Computed values

r²SCAN+rVV10 run on a shorted capacitor of polar (Pca21) Hf0.5Zr0.5O2 (001) between W(110) electrodes, 8 cation planes thick, ordered alloy, bcc W strained to fit the film, abrupt single-domain model, polarization counted from cubic fluorite, with Ta in place of all the outermost cations and 1/2 O added for each outermost cation at its top interface, polarized toward the top interface, planes counted from the interface that the polarization points away from (remark: not checked against measurements) finished: average cation charge from Bader analysis in cation layer 7 = 2.66 e, average cation charge from Bader analysis in cation layer 8 = 2.43 e